monoclinic Si (C2/m), neutral Va_Si (site 2 of 4), simulation box of 48 atoms; HSE06 hybrid DFT; largest on-site spin moment 0.235 Bohr magnetons
HfTi5N6 (P2/m), W substituting for Ti (site 3 of 3), 20% W; WC; density of electronic states g(E) within roughly 0.4 eV on either side of the Fermi level 0.387 states/eV per atom